DFT results

With PBE, we obtain for orthorhombic PtPdGe2 [Pmn2_1, no. 31] (pressure: 2.5 GPa) a longest distance from Pd to its first shell of neighbours of 2.994 Å and a change in volume of -1.767 %.

Calculations on orthorhombic PdNiSi2 [Pmn2_1, no. 31] with LDA yield a longest distance from Pd to its first shell of neighbours of 2.784 Å.